First-principles data

An O atom (bonded to 2 In and 2 Ga; to 2 In and 1 Ga without the defect; 2.83 Å from the defect) at an O vacancy with one H 2.4 Å away (charge -1; as H on metal; the missing O was bonded to 1 In and 2 Ga; the metals nearest to the vacant site are Ga at 1.3 Å, In at 1.9 Å, Ga at 2.2 Å, Ga at 3.6 Å and In at 3.6 Å) in indium gallium oxide (amorphous, 1 In per 1 Ga) was studied in DFT (r2SCAN) (remark: not checked against measurements; a learned potential made the glass; metals trap two of the electrons, and in HSE06 such forms are almost never as stable as charge +1; without the cell's charged background, about 0.2 eV higher per unit of positive charge; with the core hole its sign may differ), where its O 1s binding energy shift without final-state effects, relative to the O average in the defect-free film equals -0.43 eV and its initial-state ΔBE(O 1s) vs. the same atom without the defect equals -0.23 eV.